| formula | space group | system | functional | Bader charge of In (one atom 2.2 Å from the defect's centre) [e] | Bader charge of In (mean over 2 atoms 2.8 Å from the defect's centre) [e] | Bader charge of O (mean over 2 atoms 2.9 Å from the defect's centre) [e] | Bader charge of In (mean over 2 atoms 2.9 Å from the defect's centre) [e] | Bader charge of O (mean over 2 atoms 3.2 Å from the defect's centre) [e] | Bader charge of O (one atom 3.4 Å from the defect's centre) [e] |
|---|---|---|---|---|---|---|---|---|---|
| bixbyite In2O3 | Ia-3 | substitutional C impurity at the O site paired with a substitutional C impurity at the O site, q = +2 | DFT (r2SCAN) | 1.79 | 1.90 | -1.27 | 1.90 | -1.27 | -1.28 |